Calculated properties

vdW-DF-C09 gives a (100) slab of SnSc₅Te₅ (C2/m) (film 6.1 angstroms in thickness) a work function of 3.73 eV.